Computed values

We ran r2SCAN on La5Ni6 (Cmmm) and found that its ε′(633 nm) is -3.6 and its ε_2 at 633 nm is 26.
When Cu8Mg (I4/mmm) is calculated with r2SCAN, the interband imaginary permittivity ε″ at 3 eV is 6.2 and the interband imaginary permittivity ε″ at 5 eV is 6.4.
We ran HSE06 on TlGaSe2 (I4/mcm) and found that its theoretical direct band gap is 0.93 eV, its theoretical band gap in the presence of spin-orbit coupling is 0.72 eV and its theoretical minimum direct band gap with spin-orbit coupling is 0.72 eV. In experiments on TlGaSe2 (monoclinic, C2/c), the band gap is 1.95 eV (indirect).
We ran r2SCAN+rVV10 on LaPd2Sb2Sr (P-3m1) and found that its ε′(633 nm) is 3.7 and its ε_2 at 633 nm is 11.
When AtO2U (Cmcm) is calculated with r2SCAN+rVV10, the formation energy from the elements is -2.73 eV per atom.
When Al3Zr5 (I4/mcm) is calculated with r2SCAN, the N(E_F) is 0.64 per eV per atom.
When PbSnH2Cl8 (C2/m) is calculated with r2SCAN+rVV10, the number of electrons in occupied 1s states per H atom is 0.5, the occupied H 1s band center relative to the valence band maximum is -5.41 eV, the number of electrons in occupied 3p states per Cl atom is 5.4 and the occupied Cl 3p band center relative to the valence band maximum is -1.78 eV.
We ran r2SCAN+rVV10 on GeSe3Sn (P-31m) (remark: metallic, and in good metals electrons carry most of the heat) and found that its ratio of bulk to shear moduli (K/G) is 2.13, its longitudinal sound velocity is 3.04 km s⁻¹, its transverse speed of sound is 1.63 km s⁻¹, its Debye sound velocity v_D is 1.82 km s⁻¹, its Debye temp. is 183 K and its minimum phonon thermal conductivity is 0.40 W/mK.